Calculated properties

[r2SCAN] ZnIrNi₂ (Cm, monoclinic): electric field gradient V_zz at Ir = -4.23 ×10²¹ V/m², asymmetry parameter of the electric field gradient at Ir = 0.28, absolute value of the nuclear quadrupole coupling constant of iridium = 83.5 MHz, highest ν_NQR(Ir) = 42.3 MHz
[r2SCAN] Na2Au3TlAs2 (R-3m): electric field gradient V_zz at Au = -35.1 ×10²¹ V/m², asymmetry parameter of the electric field gradient at Au = 0.19, absolute value of the nuclear quadrupole coupling constant of gold = 465 MHz, highest ν_NQR(Au) = 234 MHz, electric field gradient V_zz at Tl = 0.50 ×10²¹ V/m²